Calculated properties

MgVO2 (I41/amd) by r2SCAN+U => ΔEf -2.58 eV/atom
CuZn₂AlSe₄ (I4̄, No. 82) by r²SCAN => modulus of rigidity 31 GPa, tensile modulus 80 GPa